DFT results

## Pd14InSb (P4/mmm), neutral In-on-Pd antisite (site 4 of 5), 32-atom cell, from the pure elements
optPBE-vdW results
remark: doubtful: it includes the strain energy of another functional's geometry
formation enthalpy: -1.53 eV

## Sb6Se2Te7 (Cm)
HSE06+D3 results
V/N: 31.1 Å3/atom

## (100)-oriented In2GaAs2Sb surface (I-4m2), film thickness 6.4 Å
HSE06 results
electron affinity: 4.39 eV

## sphalerite (zinc sulfide)
AM05 results
calculated largest eigenvalue gap in the neighborhood of the Fermi level: 2.178 eV
calculated HOMO-LUMO gap: 2.178 eV
experiment: band gap = 3.6 eV (sphalerite)

## Au2In (Cmc21)
HSE06 results
electronic density of states near the Fermi level (within about 0.2 eV): 0.241 states/eV per atom

## KCu4S3 (P4/mmm), neutral S self-interstitial, 32-atom supercell
HSE06 results
electronic density of states near the Fermi level (within about 0.4 eV): 0.301 states/eV per atom

## Ag2HgSnS2Se2 (P1)
PET-OMAD-S (machine-learned potential) results
formation enthalpy: -0.20 eV atom⁻¹

## L12 CrPt3 (Pm-3m), Ge substituting for Pt, 8.33% Ge
PBEsol results
lattice parameter a: 3.867 Å
average nearest-neighbor distance at the 12-coordinate dopant site: 2.729 Å
relative change in volume per atom: 0.386 %

## Zr3O (R-3c), Pb substitutional on Zr, substitution level 1/24
PBEsol results
electronic density of states near the Fermi level (within about 0.4 eV): 0.651 states/eV per atom

## Ga7P6As (R3m), neutral Ga-on-P antisite defect (site 1 of 6), 42-atom supercell, elemental reference states
BEEF-vdW results
remark: doubtful: it includes the strain energy of another functional's geometry
formation enthalpy: 2.64 eV

## Pd6Au4MgAl (Amm2)
PET-OMat-S (machine-learned potential) results
formation enthalpy: -0.42 eV atom⁻¹

## (010)-oriented BaCu2Ga5 surface (Immm), film thickness 17.7 Å
optPBE-vdW results
calculated bandgap: 0.00 eV

## LuInI6 (C2), sheet, 1 layer
PBEsol+D3 results
hole eff. mass (directional harmonic avg.): 0.513 m0

## (010)-oriented Cu2GeO3 surface (Cc), film thickness 5.3 Å
HSE06 results
calculated bandgap: 2.37 eV

## Sc3Zr3MnBiSb (P-6)
PBEsol results
remark: doubtful: it relaxed to a cell whose proportions differ from the given one's by over 8%
electronic density of states near the Fermi level (within about 0.4 eV): 1.108 states/eV per atom
spin polarisation in the vicinity of the Fermi level: 2.87 %
maximum spin magnetic moment on a single atom: 0.845 μB
formation energy referenced to the P-62m phases of Sc3Zr3MnSb2 and Sc3Zr3MnBi2: 0.382 meV per atom

## Zr3Pd4SbPAs2 (Fmm2)
r²SCAN results
electron effective mass: 0.35 m0

## Mo3S2Se4, sheet
r²SCAN results
remark: doubtful
ionization potential (IP): 5.53 eV

## (11-20)-oriented BaVAsO6 surface (P312), film thickness 5.0 Å
HSE06 results
surface energy σ: 0.09 J/m^2

## (10-10)-oriented GdAgSi surface (P-62m), film thickness 12.1 Å
r²SCAN results
net spin moment: 2.36 μ_B/atom

## NbW2Mo5 (I4/mmm), neutral Nb vacancy, 32-atom supercell
r²SCAN+D3(BJ) results
electronic density of states near the Fermi level (within about 0.4 eV): 0.567 states/eV per atom

## Mg4Ag5AuInHg (P2/m)
PET-MAD-S 1.6 (machine-learned potential) results
Voigt–Reuss–Hill shear modulus: 20.46 GPa
Hill Young's modulus E_H: 55.93 GPa
highest Gamma-point phonon wavenumber of the calculated cell: 238.9 cm^-1
formation energy referenced to the P2/m phases of Mg4Ag6InHg and Mg4Au6InHg: -4.553 meV per atom
Poisson's ratio (Voigt–Reuss–Hill average): 0.367
longitudinal sound speed in the polycrystalline material: 3.346 km/s

## PbSn2S3 (P-3m1)
PBEsol results
calculated bandgap: 0.00 eV

## Pd7SnP2 (Fmmm)
PET-OMat-S (machine-learned potential) results
lowest q = 0 optical phonon frequency ν_opt (minus sign if imaginary): 59.35 cm^-1

## BaIr2 (P4332), neutral O interstitial, 24-atom supercell, Ir-rich conditions
MS-B86bl results
remark: doubtful: it includes the strain energy of another functional's geometry
formation enthalpy: -1.41 eV

## YbAgGe (P-62m)
HSE12 results
calculated bandgap: 0.00 eV
experiment: band gap = 0 eV (ZrNiAl type, a metal, no gap)

## Mn2FePt4Ni4 (Immm)
r²SCAN results
formation enthalpy: -0.29 eV atom⁻¹

## (100)-oriented copper indium telluride surface (Pmn21), film thickness 11.0 Å
LDA results
electron affinity: 4.33 eV

## (100)-oriented YbRu2Si2 surface (I4/mmm), film thickness 8.3 Å
BEEF-vdW results
electronic density of states near the Fermi level (within about 0.2 eV): 0.514 states/eV per atom

## Sc3NiAl5 (P31m), neutral Ar interstitial, 27-atom supercell
r²SCAN results
max. displacement of host atoms: 0.969 Å

## HfZrRe4 (P63mc)
r²SCAN results
formation enthalpy: -0.45 eV atom⁻¹

## GaAs (P42/mnm), (100) surface, 13.8 Å film
r²SCAN results
surface energy σ: 0.46 J/m^2
experiment: GaAs (zinc-blende, F-43m): surface energy = 0.86 J/m² ((110) face)

## rocksalt scandium monoselenide (Fm-3m), Co substitutional on Sc, substitution level 1/16
HSE06 results
remark: doubtful
substitutional energy: 1.47 eV